Calculated properties

DFT (r2SCAN) run on Ba1 Ni1 Sn2 in Cmcm finished: α_sol (flat surface) = 49 %, plasmonic figure of merit −ε′/ε″ at 633 nm = 0.00, spectral reflectance at 633 nm = 42 %, daylight transmittance at a film thickness of 10 nm = 36 %, difference in %R between polarizations (λ = 633 nm) = 6 points, mean interband contribution to Im ε between 800 and 2500 nm = 22.0
r²SCAN+rVV10 run on Co1 H4 Li4 in I4/m finished: α_sol (flat surface) = 70 %, plasmonic figure of merit −ε′/ε″ at 633 nm = 0.00, spectral reflectance at 633 nm = 24 %, daylight transmittance at a film thickness of 10 nm = 55 %, difference in %R between polarizations (λ = 633 nm) = 32 points
DFT (r2SCAN) run on As1 Mg1 Ni1 in Pnma finished: α_sol (flat surface) = 52 %, plasmonic figure of merit −ε′/ε″ at 633 nm = 0.00, spectral reflectance at 633 nm = 37 %, daylight transmittance at a film thickness of 10 nm = 49 %, difference in %R between polarizations (λ = 633 nm) = 16 points, redness minus yellowness (a* − b*) = 14
DFT (r2SCAN) run on Ca1 In1 Zn1 in P63/mmc finished: α_sol (flat surface) = 36 %, plasmonic figure of merit −ε′/ε″ at 532 nm = 0.76, spectral reflectance at 532 nm = 59 %, daylight transmittance at a film thickness of 10 nm = 31 %, difference in %R between polarizations (λ = 532 nm) = 25 points
DFT (r2SCAN) run on Mg2AgAu in Fm-3m finished: α_sol (flat surface) = 18 %, plasmonic figure of merit −ε′/ε″ at 633 nm = 0.65, spectral reflectance at 633 nm = 71 %, daylight transmittance at a film thickness of 10 nm = 19 %, difference in %R between polarizations (λ = 633 nm) = 0 points, ratio of the second-largest to the largest principal plasma energy = 1
r²SCAN+rVV10 run on Hf2 N3 Sn1 in R-3m finished: α_sol (flat surface) = 57 %, plasmonic figure of merit −ε′/ε″ at 633 nm = 0.00, spectral reflectance at 633 nm = 26 %
DFT (r2SCAN) run on Mg6 Pd1 Pt1 in P4/mmm finished: α_sol (flat surface) = 27 %, plasmonic figure of merit −ε′/ε″ at 633 nm = 0.09, spectral reflectance at 633 nm = 42 %, daylight transmittance at a film thickness of 10 nm = 28 %
DFT (r2SCAN) run on RhIrP in F-43m finished: α_sol (flat surface) = 38 %, plasmonic figure of merit −ε′/ε″ at 800 nm = 0.69, spectral reflectance at 800 nm = 61 %, daylight transmittance at a film thickness of 10 nm = 29 %, difference in %R between polarizations (λ = 800 nm) = 0 points, ratio of the second-largest to the largest principal plasma energy = 1